Calculated properties

HfTi₂S₃Se₃ (space group Cm, No. 8) by vdW-DF2 (remark: doubtful: it includes the strain energy of another functional's geometry) => enthalpy of formation -1.39 eV atom⁻¹
Cd₅Se₂Te₃ (space group Imm2, No. 44) by PBEsol+D3(BJ) (remark: doubtful: it includes the strain energy of another functional's geometry) => enthalpy of formation -0.31 eV atom⁻¹
RhGe₄ (space group P3₁21, No. 152) by GGA-PBEsol => enthalpy of formation -0.25 eV atom⁻¹
Mg₃Sn₅O₈ (space group Cmm2, No. 35) by rev-vdW-DF2 => enthalpy of formation -1.80 eV atom⁻¹
VPd₃ (space group Pm3̄m, No. 221) by PET-OMat-S (machine-learned potential) => enthalpy of formation -0.24 eV atom⁻¹
SrGeOSe2 (space group P212121) by DFT-LDA (remark: doubtful: it includes the strain energy of another functional's geometry) => enthalpy of formation -1.52 eV atom⁻¹
HfZrCSb (space group P3̄m1, No. 164) by r²SCAN => enthalpy of formation -0.90 eV atom⁻¹
CaScSe₂ (space group P4/mmm, No. 123) by WC (remark: doubtful: it includes the strain energy of another functional's geometry) => enthalpy of formation -1.79 eV atom⁻¹
YRh2Zn2 (space group P4/mbm) by r²SCAN+D3(BJ)-ATM => enthalpy of formation -0.58 eV atom⁻¹
HfPt2Cu (space group Pmmn) by MACE-MPA-0 (machine-learned potential) => enthalpy of formation -0.88 eV atom⁻¹
Mg₂Pt₅AsP (space group P4mm, No. 99) by PET-OMat-S (machine-learned potential) => enthalpy of formation -0.57 eV atom⁻¹
Au4Ag2Cd3 (space group C2/m) by DFT-LDA (remark: doubtful: it includes the strain energy of another functional's geometry) => enthalpy of formation -0.13 eV atom⁻¹
MgAlFe2Ni4C2 (space group I4/mmm) by r²SCAN (remark: doubtful: a missing or small moment may come from starting with too little spin, or none) => enthalpy of formation -0.05 eV atom⁻¹
Cs₂ThI₄Br₂ (space group I4/mmm, No. 139) by PET-OMat-S (machine-learned potential) => enthalpy of formation -1.72 eV atom⁻¹
La₂Ni₃Si₂ (space group C2/m, No. 12) by r²SCAN+rVV10 (remark: doubtful: it includes the strain energy of another functional's geometry) => enthalpy of formation -0.61 eV atom⁻¹
Hf₂AlSi₂ (space group Immm, No. 71) by GGA-PBEsol => enthalpy of formation -0.70 eV atom⁻¹